## amorphous In-Ga-Zn oxide (In:Ga:Zn = 1:3:2), Ga atom (bonded to 4 O at 1.82 to 1.86 Å) (the 2nd highest in coupling of 3 such), defect-free, quenched sample 8
r²SCAN results
remark: such values missed their lab check; a learned potential made the glass; the sign means little, as η is near 1
⁷¹Ga quadrupolar coupling constant C_Q: 13.4 MHz
η$_Q$: 0.90

## dimerized Ge(100)-(2×1) surface with one H per dimer atom, after 12.5 O/nm² are adsorbed, reaction H2O(g) → O(surface) + H2(g), 1.28 nm² cell
rev-vdW-DF2//r2SCAN+rVV10 results
remark: r2SCAN+rVV10 missed its lab check on metals; a rebuilt layer, which a real surface needn't reach
integral reaction energy at this coverage, averaged from zero coverage: -0.21 eV

## sapphire (aluminum oxide), Pd interstitial ($\mathrm{Pd_{i}}$), in the lowest form on its migration path
HSE06 results
remark: the supercell may bias an open shell's anisotropy; not checked against measurements
lowest principal value of the defect elastic dipole, q = +2, Fermi energy at the valence-band maximum (expansion positive): 18.8 eV
elastic dipole tensor, middle principal component, q = +2, E$_F$ at VBM, positive if the defect expands the lattice: 18.8 eV
largest principal value of the elastic dipole tensor in charge state +2 with the Fermi level at the VBM (positive for lattice expansion): 45.8 eV

## HfF4(100) with one added HfF4 unit, reaction Hf(NMe2)* + 3 F* → HfF3(NMe2)(g) at the added Hf atom (originally bonded to 6 F), 1.52 nm² cell
r2SCAN+rVV10 results
remark: not checked against measurements
energy change on desorption of the etch product: 2.45 eV

## 4H-SiC(000-1) terminated by one H per top-layer C atom, after adsorption of 12.2 O nm⁻², 0.98 nm² cell
r2SCAN+rVV10 results
remark: a rebuilt layer, which a real surface needn't reach; from a provisional projection; on the hexagonally stacked one of this polytype's two terraces
mean ICOHP of the intact Si–C back bonds before modification, for surface Si bonded to 1 O of the added atoms: -7.24 eV
⟨ICOHP⟩ of intact Si–C backbonds, after modification, surface Si with 1 added O: -7.31 eV

## gaseous VCl, name: vanadium monochloride
binary-encounter-Bethe (BEB) theory on G0W0 levels//ωB97X-D3(BJ) results
remark: not checked against measurements
total electron ionization (EI) cross-section maximum: 8.68 Å²
electron energy at the ionization cross section maximum: 68 eV

## α-cristobalite SiO2(101) with 4.9 single silanols per nm², band of the O-H stretch of hydrogen-bonded OH bonded to Si (the higher in wavenumber of 2 such; one mode per cell) at the reacting site after the step O-Ru(C5H5)(CO)2* + H2O → O-Ru(OH)(CO)2* + CpH (earlier: RuCpEt(CO)2 binds at O-H and loses Et as C2H6), 1.6 nm² cell
r2SCAN+rVV10 results
remark: not checked against measurements; the product may have lower forms
IR intensity per cell with the field normal to the surface: 0.1 km/mol

## cubic titanium monocarbide (Fm-3m), S interstitial ($\mathrm{S_{i}}$), S takes a site of C and pushes that atom out, under 1 bar each of H2S and H2, if no compound forms
r²SCAN results
remark: not checked against measurements; the lowest interstitial has a host atom off its site, which may take a high barrier to reach; in the undisturbed crystal it would dissolve less, bind to vacancies much more strongly and perhaps move faster
log10 of the sulfur solubility (atoms per host atom) at 100 °C: -45.9
log10 of the sulfur solubility (atoms per host atom) at 400 °C: -26.2
log10 of the sulfur solubility (atoms per host atom) at 800 °C: -16.9

## elementary step AlH(CH$_3$)$_2$Cl* + * → Al(CH$_3$)$_2$Cl* + H* on Ni$_2$Al$_3$(10-11) with Al termination
rev-vdW-DF2 results
Al–H distance in the transition state, breaking bond: 2.74 angstrom
ν‡ (magnitude of the imaginary frequency, fixed slab): 338 cm⁻¹
net Bader charge of the adsorbate at the transition state: -1.30 e
zero-point energy correction to the forward activation energy: -0.08 eV

## an O vacancy holding one H in amorphous SnO2, charge 0, with H bonded to Sn at 1.82 Å, Sn at 1.96 Å, and 2.65 Å from the nearest O
r²SCAN results
remark: a learned potential made the glass
q$_{Bader}$(H): -0.40 e

## Mg at the Σ11 (113)[1-10] STGB in bcc Mo, substituting for Mo 3.1 Å from the boundary plane, one solute atom per 0.99 nm²
r²SCAN results
remark: this method missed its lab check
segregation energy relative to a substitutional site in bulk Mo (negative = favorable segregation): -0.16 eV

## the reaction HCOOH* → CHOH* + O* on Ru(0001) precovered with 2.0 CH2CHCHCH2 per nm², 1.02 nm² cell
r2SCAN+rVV10//rev-vdW-DF2 results
remark: the same calculation in rev-vdW-DF2 missed its lab check on clean surfaces' barriers
reaction barrier measured from the adsorbed reactant: 0.77 eV
transition-state energy relative to that on the clean surface, both referenced to the gas phase: 0.26 eV

## C(ads) on CoAl(110) with Al/Co termination and 4.4 N(ads) per nm² already present, 0.91 nm² cell
r2SCAN+rVV10//rev-vdW-DF2 results
remark: the same calculation in rev-vdW-DF2 missed its lab check on clean surfaces; the program warned about an electronic state; the slab's lower magnetic state isn't used
reaction energy of formation from gaseous CH$_4$ and gaseous H$_2$: 2.24 eV
change in adsorption energy relative to the clean surface (positive = weaker binding): 0.74 eV

## cubic trinickel aluminide (Pm-3m), L12 structure, in shear on (111) along [1-10], other stresses relaxed
PBEsol results
cell magnetic moment M$_{tot}$ (4 atoms, 16.2% shear strain): 0.00 Bohr magnetons
cell magnetic moment M$_{tot}$ (4 atoms, 17.5% shear strain): 0.00 Bohr magnetons
cell magnetic moment M$_{tot}$ (4 atoms, 19.2% shear strain): 0.00 Bohr magnetons
cell magnetic moment M$_{tot}$ (4 atoms, 21% shear strain): 0.00 Bohr magnetons

## cubic gallium(III) arsenide (F-43m), magnesium on the gallium sublattice at the Ga core of a vacancy-type Frank partial, Burgers vector 1/3⟨111⟩, line along ⟨110⟩, fault plane (111), lowest core structure found, one defect per 16.0 Å of line
dielectric-dependent r2SCAN hybrid on r2SCAN geometries results
remark: the same calculation in r2SCAN missed its lab check in Si; includes the potential of a charged line, which depends on the cell
dislocation binding energy of the defect with charge -1, positive if attractive: 0.70 eV

## wurtzite ZnO with La on 8.33% of the cation sites and compensating vacancies on 4.17% of the cation sites, stress-free, one quasi-random Zn42La4O48 cell, lowest unconstrained path found for polarization reversal in 48 formula units
LDA results
remark: not checked against measurements
switching barrier E$_b$: 61.1 meV per formula unit

## reaction Zr(CH$_3$CH(CH$_2$)CH$_3$)Br$_3$* → ZrBr$_3$* + CH$_3$CH(CH$_2$)CH$_3$* on Al-terminated D023-ZrAl$_3$(110)
optB88-vdW//rev-vdW-DF2 results
remark: this method puts whole depositions too far uphill
surface reaction energy ΔE, each adsorbate in its own cell: 0.30 eV

## wurtzite GaN (P63mc), Pt on Ga's site, charge -1, spin 1, about C3v symmetry, nucleus: Pt with 4 N at 2.09 to 2.18 Å, part of the defect and with the most spin
PBEsol on HSE06 geometries results
remark: transition-metal guests' couplings missed their lab check; the orbital term is left out, and may be large
anisotropic ¹⁹⁵Pt hyperfine coupling constant b (A∥ = a + 2b): -82.0 MHz

## cubic aluminum nitride (F-43m), in shear on (111) along [1-10], other stresses relaxed
r²SCAN results
separation of the aluminum–nitrogen neighbours most extended by the load when sheared to 0% strain: 1.891 angstrom
separation of the aluminum–nitrogen neighbours most extended by the load when sheared to 1.4% strain: 1.891 angstrom
separation of the aluminum–nitrogen neighbours most extended by the load when sheared to 3.5% strain: 1.892 angstrom
separation of the aluminum–nitrogen neighbours most extended by the load when sheared to 7% strain: 1.894 angstrom
separation of the aluminum–nitrogen neighbours most extended by the load when sheared to 10.5% strain: 1.896 angstrom
separation of the aluminum–nitrogen neighbours most extended by the load when sheared to 14% strain: 1.900 angstrom

## orthorhombic titanium monosilicide (Pnma), Be dopant on a Si site ($\mathrm{Be_{Si}}$)
RPBE on r2SCAN geometries results
remark: not checked against measurements
Be impurity formation energy, referenced to bulk Be and bulk Si: 0.69 eV

## aqueous cleavage of the Si-O bond of Si(CH$_2$NH$_2$)(OH)$_2$-OSiH$_3$ (a cluster model of a low-k film or a silane's monolayer) by HF with H$_3$O⁺, 3 further explicit waters, etchant at 1 mol/L, its parts already together, associative path
ωB97M-V/SMD//B3LYP-D4 results
remark: this method missed its lab check; in ωB97M-V/SMD it lies below a neighboring minimum, so is no barrier from that side
ΔG of TS2 vs. separated reactants (H transfer, 25 °C): -41.3 kJ/mol

## monoclinic hafnia (P2$_1$/c), C–Ca complex ($\mathrm{C_{O}}$–$\mathrm{Ca_{Hf}}$), charge -1, spin 1/2, on the O site with 3 Hf at a mean 2.08 Å, about C1 symmetry, nucleus: O with 1 C at 1.47 Å and 3 Hf at 2.19 to 2.23 Å, 1.47 Å from the atom with the most spin
r2SCAN on HSE06 geometries results
nuclear quadrupole coupling constant of ¹⁷O: -7.13 MHz
spin-up minus spin-down electron count in the atom's Voronoi cell: 0.071 electrons

## MoSi2 (I4/mmm), cleavage through a sheet of Ge on Si sites in the (001) plane, C11b structure, 2.44 Ge per nm² or 1 per 4 primitive cells of the plane, neutral cell, cut between atomic planes 1.33 Å apart, with Si outermost on both sides
r2SCAN+rVV10 on r2SCAN geometries results
remark: not checked against measurements
change in unrelaxed cleavage energy per Ge atom with respect to the pristine crystal: -0.74 eV
σ$_{max}$ of the rigid traction–separation curve (estimated at the r²SCAN peak position): 34.6 GPa
relative change in maximum cleavage stress with respect to the pristine crystal, estimated at the separation where the r²SCAN traction peaks: -4.7 %

## Ni-site Na in amorphous Ni$_{55}$W$_{45}$, mean over sites
r²SCAN results
remark: a learned potential made the glass
Na Bader charge: 0.71 e
atoms-in-molecules (AIM) volume of Na: 6.1 Å³
local magnetic moment of Na: 0 Bohr magnetons
nearest-neighbour distance from Na: 2.40 angstrom

## sinoite (disilicon dinitride oxide), Al–N complex ($\mathrm{Al_{Si}}$–$\mathrm{N_{O}}$), in its lowest form at each charge
HSE06 results
remark: the supercell may bias an open shell's anisotropy; not checked against measurements
lowest eigenvalue of the elastic dipole tensor in charge state 0 (positive for lattice expansion): 7.9 eV
intermediate eigenvalue of the elastic dipole tensor in charge state 0 (positive for lattice expansion): 9.3 eV
largest eigenvalue of the defect force-dipole tensor at charge 0 (positive when the defect expands the lattice): 10.4 eV

## HZO (Pc), C–La complex ($\mathrm{C_{O}}$–$\mathrm{La_{Hf}}$), polar orthorhombic phase, Hf and Zr in alternate (001) planes, charge 0, spin 1/2, on the O site with 2 Hf and 2 Zr at a mean 2.19 Å, about C1 symmetry, nucleus: Zr with 7 O at 2.00 to 2.58 Å and 1 C at 2.15 Å, 2.15 Å from the atom with the most spin
r2SCAN on HSE06 geometries results
remark: this charge is never the stable one; the sign means little, as η is near 1
⁹¹Zr nuclear quadrupole coupling constant (NQCC): -38.6 MHz

## gaseous SiH2(NSi2H6), name: (disilylamido)dihydridosilicon
binary-encounter-Bethe (BEB) theory on G0W0 levels//ωB97X-D3(BJ) results
remark: not checked against measurements
total electron-impact ionization cross section at 70 eV: 14.9 Å²
total electron-impact ionization cross section at 100 eV: 14.0 Å²
total electron-impact ionization cross section at 200 eV: 10.5 Å²
total electron-impact ionization cross section at 500 eV: 5.85 Å²
total electron-impact ionization cross section at 1000 eV: 3.48 Å²

## heavily doped InAs (F-43m) with 1.56% substitution of In by Pb ([Pb] = 2.8×10²⁰ cm⁻³), periodic array of neutral dopants, at the undoped r2SCAN+rVV10 lattice, no spin-orbit coupling
TASK on r2SCAN geometries results
remark: the same calculation in HSE06 missed its lab check; dopant states pin the Fermi level, so the carrier count is an estimate
Fermi energy measured from the top of the valence band: 1.097 eV
blue shift of the absorption edge: 0.459 eV

## vacant O site near the junction of SiO$_2$ with the (001) surface of Ge, 5.3 Å into the amorphous SiO2 from interface 2, at a site bonded to 2 Si
HSE06 results
remark: one site in one model
spin-only total magnetic moment of the supercell, charge state +1: 1 Bohr magnetons
nearest Si–Si spacing across the vacancy for q = +1: 4.21 angstrom
peak single-atom spin from Hirshfeld population analysis, on Si, in the +1 charge state: 0.68 Bohr magnetons

## aqueous [MoO$_2$(C$_2$HO$_4$)$_2$(C$_2$O$_4$)]²⁻ ion, distorted octahedral, singlet, ligand bound by 4 carboxyl O, protonated at carboxyl O ×2; ligand, in any protonation state: oxalate
ωB97M-V/SMD//B3LYP-D4 with no outer waters results
IAO partial charge of Mo: 1.86 e
total IAO charge on coordinated C$_2$O$_4$: -1.35 e
IAO fragment charge averaged over the C$_2$HO$_4$ ligands: -0.70 e
average partial charge on an oxo oxygen atom from intrinsic atomic orbital analysis: -0.55 e
charge of the most positive hydrogen atom in the intrinsic atomic orbital basis: 0.433 e

## amorphous In-Ga-Zn oxide (In:Ga:Zn = 2:3:1), Ga atom (bonded to 5 O; 3.93 Å from the defect) (the lower in coupling of 2 such) at an O vacancy holding one H (charge +1; as H on metal; the missing O was bonded to 2 Ga and 1 Zn; nearest metals Ga at 1.7 Å, Ga at 1.7 Å, Zn at 2.6 Å, Ga at 3.5 Å and Zn at 3.5 Å)
HSE06 on r2SCAN geometries results
remark: such values missed their lab check; a learned potential made the glass; includes a lasting rearrangement of the glass
⁷¹Ga quadrupolar coupling constant C_Q: -23.5 MHz

## clean NiSi(010) (Pnma setting, b the shortest axis), C atom (bonded to 2 C and 2 Co) of intact adsorbed dicobalt hexacarbonyl tert-butylacetylene, coverage 0.44 per nm²
r2SCAN+rVV10 results
remark: the thin slab distorts; the surface is metastable, as it has a lower form; partly dissociated, with a bond stretched by over 18%; a bond of the surface opens
smallest bonded C–C distance: 1.39 angstrom
longest C-C bond distance: 1.53 angstrom
shortest C-Co bond distance: 2.03 angstrom
maximum C–Co bond length: 2.08 angstrom
vertical distance above the highest heavy atom of the adsorbate-free surface: 2.9 angstrom